Simulation summary

orthorhombic BaGa$_2$O$_4$ (Ama2, No. 40), neutral Ba monovacancy (VBa), 42 atoms/cell; DD-r²SCANH (remark: doubtful); calculated largest spacing between adjacent energy levels near the Fermi level: 4.128 eV
orthorhombic AcO$_3$Sc (Imma, No. 74), neutral antisite Ac on the Sc sublattice (AcSc), 30 atoms/cell; HSE; calculated largest spacing between adjacent energy levels near the Fermi level: 5.163 eV; calculated E$_{LUMO}$ − E$_{HOMO}$: 5.163 eV